{"compound": "an O vacancy near the interface of amorphous Al2O3 on β-Ga2O3(-201)", "system": "5.0 Å into the amorphous Al2O3 from interface 1, total charge +1, reaction: H in the O vacancy → the vacancy + H on a nearby anion", "method": "r2SCAN + transition-state theory with a kT/h prefactor", "remark": "one path at one site in one model; the reactants have a lower arrangement; not checked against measurements", "log₁₀ of the forward reaction rate (s⁻¹) including zero-point energy at 125 °C": -20.6, "log₁₀ of the forward reaction rate (s⁻¹) including zero-point energy at 400 °C": -6.7}
{"compound": "Si dangling bond (three C back bonds) near the interface of SiO2 with the polar faces of 4H-SiC", "system": "0.8 Å into the 4H-SiC from interface 1, the Si face, (0001), of 4H-SiC against SiO2, total charge 0, reaction: Si• + HCl → Si-Cl + H", "method": "LC-ωPBE + transition-state theory with a kT/h prefactor", "remark": "one path at one site in one model; the released atom ends up bonded, not free; an end point may not be fully relaxed; the reactants have a lower arrangement; not checked against measurements", "log₁₀ of the forward reaction rate (s⁻¹) including zero-point energy at 125 °C": -5.9, "log₁₀ of the forward reaction rate (s⁻¹) including zero-point energy at 400 °C": 2.0}
{"compound": "Si dangling bond backed by three Si atoms near the interface of SiO2 on Si0.75Ge0.25(001) under strain to Si", "system": "0.8 Å into the Si0.75Ge0.25 from interface 2, total charge 0, reaction: Si-H + H′2 → Si-H′ + HH′", "method": "HSE06 + transition-state theory with a kT/h prefactor", "remark": "one path at one site in one model; this method missed its lab check", "log₁₀ of the forward reaction rate (s⁻¹) including zero-point energy at 125 °C": -17.8, "log₁₀ of the forward reaction rate (s⁻¹) including zero-point energy at 400 °C": -5.0, "log10 of the reverse-reaction rate per second with zero-point vibrational energy correction, 125 °C": -17.8, "log10 of the reverse-reaction rate per second with zero-point vibrational energy correction, 400 °C": -5.0}
{"compound": "vacant O site near the boundary between non-crystalline HfO2 and non-crystalline In3GaZn2O8", "system": "6.3 Å into the amorphous In3GaZn2O8 from interface 2, total charge +1, reaction: H in the O vacancy → the vacancy + H on a nearby anion", "method": "HISS + transition-state theory with a kT/h prefactor", "remark": "one path at one site in one model; may include a change elsewhere in the stack; not checked against measurements", "log₁₀ of the forward reaction rate (s⁻¹) including zero-point energy at 125 °C": -8.5, "log₁₀ of the forward reaction rate (s⁻¹) including zero-point energy at 400 °C": 0.5}
{"compound": "an O vacancy near the interface of amorphous HfO2 on amorphous InGaZn4O7", "system": "6.6 Å into the amorphous InGaZn4O7 from interface 2, total charge +2, reaction: H in the O vacancy + H on a nearby anion → the vacancy + H2", "method": "HSE06 + transition-state theory with a kT/h prefactor", "remark": "one path at one site in one model; not checked against measurements", "log₁₀ of the forward reaction rate (s⁻¹) including zero-point energy at 125 °C": -8.0, "log₁₀ of the forward reaction rate (s⁻¹) including zero-point energy at 400 °C": 0.7, "log10 of the reverse-reaction rate per second with zero-point vibrational energy correction, 125 °C": 1.6, "log10 of the reverse-reaction rate per second with zero-point vibrational energy correction, 400 °C": 6.4}
{"compound": "an O dangling bond (backed by one Si) near the interface of SiO2 on Si(001)", "system": "3.8 Å into the amorphous SiO2 from interface 1, total charge 0, reaction: O-H + H′2 → O-H′ + HH′", "method": "r2SCAN + transition-state theory with a kT/h prefactor", "remark": "one path at one site in one model; the reactants have a lower arrangement; the same calculation in HSE06 missed its lab check", "log₁₀ of the forward reaction rate (s⁻¹) including zero-point energy at 125 °C": -20.9, "log₁₀ of the forward reaction rate (s⁻¹) including zero-point energy at 400 °C": -6.9}
{"compound": "O-vacancy defect near the Hf0.5Zr0.5O2(100) (orthorhombic)/SiO2 (amorphous) interface", "system": "0.3 Å into the orthorhombic Hf0.5Zr0.5O2 from interface 1, total charge 0, reaction: the O vacancy + H2 → 2 H on its cations", "method": "RPBE + transition-state theory with a kT/h prefactor", "remark": "one path at one site in one model; the bonds that change differ from those named; the reactants have a lower arrangement; not checked against measurements", "log₁₀ of the forward reaction rate (s⁻¹) including zero-point energy at 125 °C": 0.4, "log₁₀ of the forward reaction rate (s⁻¹) including zero-point energy at 400 °C": 5.7}
{"compound": "O-vacancy defect near the interface of an amorphous SiO2 film on amorphous InGaZnO4 (model #2)", "system": "2.3 Å into the amorphous InGaZnO4 from interface 1, total charge +1, reaction: H in the O vacancy → the vacancy + H on a nearby anion", "method": "HISS + transition-state theory with a kT/h prefactor", "remark": "one path at one site in one model; may include a change elsewhere in the stack; not checked against measurements", "log₁₀ of the forward reaction rate (s⁻¹) including zero-point energy at 125 °C": -8.0, "log₁₀ of the forward reaction rate (s⁻¹) including zero-point energy at 400 °C": 0.8}
{"compound": "vacant S site near the amorphous SiO2/monolayer MoS2 interface", "system": "1.5 Å into the monolayer MoS2 from interface 1, total charge +1, reaction: H in the S vacancy → the vacancy + H on a nearby anion", "method": "HSE06+D3(BJ) + transition-state theory with a kT/h prefactor", "remark": "one path at one site in one model; may include a change elsewhere in the stack; not checked against measurements", "log₁₀ of the forward reaction rate (s⁻¹) including zero-point energy at 125 °C": -8.8, "log₁₀ of the forward reaction rate (s⁻¹) including zero-point energy at 400 °C": 0.3, "log10 of the reverse-reaction rate per second with zero-point vibrational energy correction, 125 °C": -1.9, "log10 of the reverse-reaction rate per second with zero-point vibrational energy correction, 400 °C": 4.4}
{"compound": "single O vacancy near where Al2O3 meets the Ga-terminated (001) face of GaAs", "system": "5.8 Å into the amorphous Al2O3 from interface 1, the upper cation-terminated (001) face of GaAs against Al2O3, total charge +1, reaction: H in the O vacancy → the vacancy + H on a nearby anion", "method": "r2SCAN + transition-state theory with a kT/h prefactor", "remark": "one path at one site in one model; an end point may not be fully relaxed; not checked against measurements", "log₁₀ of the forward reaction rate (s⁻¹) including zero-point energy at 125 °C": -14.6, "log₁₀ of the forward reaction rate (s⁻¹) including zero-point energy at 400 °C": -3.1}
{"compound": "threefold-coordinated Si atom with one dangling bond and three O neighbours, near the interface between SiO2 and Si0.5Ge0.5(001) strained to the Si lattice", "system": "3.6 Å into the amorphous SiO2 from interface 2, total charge 0, reaction: Si• + HCl → Si-Cl + H", "method": "RPBE + transition-state theory with a kT/h prefactor", "remark": "one path at one site in one model; an end point may not be fully relaxed; not checked against measurements", "log₁₀ of the forward reaction rate (s⁻¹) including zero-point energy at 125 °C": 10.7, "log₁₀ of the forward reaction rate (s⁻¹) including zero-point energy at 400 °C": 11.8, "log10 of the reverse-reaction rate per second with zero-point vibrational energy correction, 125 °C": 5.9, "log10 of the reverse-reaction rate per second with zero-point vibrational energy correction, 400 °C": 9.0}
{"compound": "a Si dangling bond (backed by two N and one O) near the interface of Si2N2O on Si(001)", "system": "3.4 Å into the amorphous Si2N2O from interface 2, total charge 0, reaction: Si-H + H′2 → Si-H′ + HH′", "method": "r2SCAN + transition-state theory with a kT/h prefactor", "remark": "one path at one site in one model; not checked against measurements", "log₁₀ of the forward reaction rate (s⁻¹) including zero-point energy at 125 °C": -17.1, "log₁₀ of the forward reaction rate (s⁻¹) including zero-point energy at 400 °C": -4.6, "log10 of the reverse-reaction rate per second with zero-point vibrational energy correction, 125 °C": -17.1, "log10 of the reverse-reaction rate per second with zero-point vibrational energy correction, 400 °C": -4.6}
{"compound": "O vacancy near the interface of the (001) face of monoclinic ZrO2 on amorphous SiO2", "system": "0.2 Å into the monoclinic ZrO2 from interface 1, total charge +1, reaction: H in the O vacancy → the vacancy + H on a nearby anion", "method": "r2SCAN + transition-state theory with a kT/h prefactor", "remark": "one path at one site in one model; a route with other bond changes is lower; not checked against measurements", "log₁₀ of the forward reaction rate (s⁻¹) including zero-point energy at 125 °C": -16.9, "log₁₀ of the forward reaction rate (s⁻¹) including zero-point energy at 400 °C": -4.5, "log10 of the reverse-reaction rate per second with zero-point vibrational energy correction, 125 °C": 7.1, "log10 of the reverse-reaction rate per second with zero-point vibrational energy correction, 400 °C": 9.7}
{"compound": "As_2O≡Ga• centre near the interface of Al2O3 on cation-terminated In0.5Ga0.5As(001)", "system": "0.5 Å into the In0.5Ga0.5As from interface 1, the upper cation-terminated (001) face of In0.5Ga0.5As against Al2O3, total charge 0, reaction: Ga• + H2 → Ga-H + H", "method": "r2SCAN + transition-state theory with a kT/h prefactor", "remark": "one path at one site in one model; the released atom ends up bonded, not free; not checked against measurements", "log₁₀ of the forward reaction rate (s⁻¹) including zero-point energy at 125 °C": 2.8, "log₁₀ of the forward reaction rate (s⁻¹) including zero-point energy at 400 °C": 7.1}
{"compound": "near-interface N dangling bond with three Ga back bonds for Si3N4 on polar-oriented Al0.25Ga0.75N", "system": "0.9 Å into the Al0.25Ga0.75N from interface 2, the N face, (000-1), of Al0.25Ga0.75N against Si3N4, total charge 0, reaction: N-H + H′2 → N-H′ + HH′", "method": "RPBE + transition-state theory with a kT/h prefactor", "remark": "one path at one site in one model; an end point may not be fully relaxed; more than one step, with one saddle converged; not checked against measurements", "log₁₀ of the forward reaction rate (s⁻¹) including zero-point energy at 125 °C": 3.0, "log₁₀ of the forward reaction rate (s⁻¹) including zero-point energy at 400 °C": 7.3}
{"compound": "a Ge dangling bond (backed by two Ge and one O) near the interface of Al2O3 on Ge(001)", "system": "0.3 Å into the Ge from interface 2, the lower (001) face of Ge against Al2O3, total charge 0, reaction: Ge• + H2 → Ge-H + H", "method": "r2SCAN + transition-state theory with a kT/h prefactor", "remark": "one path at one site in one model; the released atom ends up bonded, not free; an end point may not be fully relaxed; more than one step, with one saddle converged; the path dips below its start; not checked against measurements", "log₁₀ of the forward reaction rate (s⁻¹) including zero-point energy at 125 °C": 2.1, "log₁₀ of the forward reaction rate (s⁻¹) including zero-point energy at 400 °C": 6.7}
{"compound": "near-interface N dangling bond back-bonded to two Si for Si3N4 on Si(001)", "system": "1.6 Å into the amorphous Si3N4 from interface 1, total charge 0, reaction: N• + H2 → N-H + H", "method": "HISS + transition-state theory with a kT/h prefactor", "remark": "one path at one site in one model; the dangling bond's spin starts on another atom; the bonds that change differ from those named; not checked against measurements", "log₁₀ of the forward reaction rate (s⁻¹) including zero-point energy at 125 °C": -3.5, "log₁₀ of the forward reaction rate (s⁻¹) including zero-point energy at 400 °C": 3.4, "log10 of the reverse-reaction rate per second with zero-point vibrational energy correction, 125 °C": 0.2, "log10 of the reverse-reaction rate per second with zero-point vibrational energy correction, 400 °C": 5.7}
{"compound": "a Si dangling bond (backed by three Si) near the interface of HfO2 on Si(001)", "system": "0.6 Å into the Si from interface 1, the upper (001) face of Si against HfO2, total charge +1, reaction: among the atoms of Si-H + H on an anion, a step that breaks Si-H and O-H and forms Si-H and O-H", "method": "r2SCAN + transition-state theory with a kT/h prefactor", "remark": "one path at one site in one model; a more direct path may be much lower; the reactants have a lower arrangement; the same calculation in HSE06 missed its lab check", "log₁₀ of the forward reaction rate (s⁻¹) including zero-point energy at 125 °C": -1.9, "log₁₀ of the forward reaction rate (s⁻¹) including zero-point energy at 400 °C": 4.4}
{"compound": "vacant O site near the boundary between non-crystalline ZrO2 and non-crystalline Al2O3", "system": "0.1 Å into the amorphous Al2O3 from interface 1, total charge +1, reaction: H in the O vacancy → the vacancy + H on a nearby anion", "method": "HSE06 + transition-state theory with a kT/h prefactor", "remark": "one path at one site in one model; an end point may not be fully relaxed; the reactants have a lower arrangement; not checked against measurements", "log₁₀ of the forward reaction rate (s⁻¹) including zero-point energy at 125 °C": -11.9, "log₁₀ of the forward reaction rate (s⁻¹) including zero-point energy at 400 °C": -1.5}
{"compound": "N vacancy near the Si3N4/GaN interface, polar faces of GaN", "system": "3.4 Å into the amorphous Si3N4 from interface 1, the Ga face, (0001), of GaN against Si3N4, total charge +2, reaction: H in the N vacancy → the vacancy + H on a nearby anion", "method": "HSE06 + transition-state theory with a kT/h prefactor", "remark": "one path at one site in one model; the reactants have a lower arrangement; not checked against measurements", "log₁₀ of the forward reaction rate (s⁻¹) including zero-point energy at 125 °C": -5.6, "log₁₀ of the forward reaction rate (s⁻¹) including zero-point energy at 400 °C": 2.2}
{"compound": "a Si dangling bond (backed by two Ge and one Si) near the interface of HfO2/SiO2 on Si0.75Ge0.25(001) strained to Si", "system": "0.6 Å into the Si0.75Ge0.25 from interface 4, the lower (001) face of Si0.75Ge0.25 against SiO2, total charge 0, reaction: Si• + HF → Si-F + H", "method": "LC-ωPBE + transition-state theory with a kT/h prefactor", "remark": "one path at one site in one model; a route with other bond changes is lower; the released atom ends up bonded, not free; not checked against measurements", "log₁₀ of the forward reaction rate (s⁻¹) including zero-point energy at 125 °C": -8.3, "log₁₀ of the forward reaction rate (s⁻¹) including zero-point energy at 400 °C": 0.6, "log10 of the reverse-reaction rate per second with zero-point vibrational energy correction, 125 °C": -8.7, "log10 of the reverse-reaction rate per second with zero-point vibrational energy correction, 400 °C": 0.3}
{"compound": "an O vacancy near the interface of amorphous Al2O3 on bixbyite In2O3(001)", "system": "1.2 Å into the amorphous Al2O3 from interface 1, total charge +1, reaction: H in the O vacancy → the vacancy + H on a nearby anion", "method": "HISS + transition-state theory with a kT/h prefactor", "remark": "one path at one site in one model; may include a change elsewhere in the stack; not checked against measurements", "log₁₀ of the forward reaction rate (s⁻¹) including zero-point energy at 125 °C": -5.2, "log₁₀ of the forward reaction rate (s⁻¹) including zero-point energy at 400 °C": 2.5, "log10 of the reverse-reaction rate per second with zero-point vibrational energy correction, 125 °C": 8.5, "log10 of the reverse-reaction rate per second with zero-point vibrational energy correction, 400 °C": 10.5}
{"compound": "Si dangling bond back-bonded to three Si atoms near the Al2O3/Si(001) interface", "system": "0.9 Å into the Si from interface 1, the upper (001) face of Si against Al2O3, total charge 0, reaction: Si• + NH3 → Si-NH2 + H", "method": "HISS + transition-state theory with a kT/h prefactor", "remark": "one path at one site in one model; the bonds that change differ from those named; the released atom ends up bonded, not free; not checked against measurements", "log₁₀ of the forward reaction rate (s⁻¹) including zero-point energy at 125 °C": -9.6, "log₁₀ of the forward reaction rate (s⁻¹) including zero-point energy at 400 °C": -0.2}
{"compound": "O vacancy near the interface of HfO2/SiO2 on the Si(001) substrate", "system": "4.5 Å into the amorphous HfO2 from interface 2, the first interface of SiO2 with HfO2, total charge 0, reaction: the O vacancy + H2 → 2 H on its cations", "method": "r2SCAN + transition-state theory with a kT/h prefactor", "remark": "one path at one site in one model; not checked against measurements", "log₁₀ of the forward reaction rate (s⁻¹) including zero-point energy at 125 °C": 10.1, "log₁₀ of the forward reaction rate (s⁻¹) including zero-point energy at 400 °C": 11.5, "log10 of the reverse-reaction rate per second with zero-point vibrational energy correction, 125 °C": -10.7, "log10 of the reverse-reaction rate per second with zero-point vibrational energy correction, 400 °C": -0.8}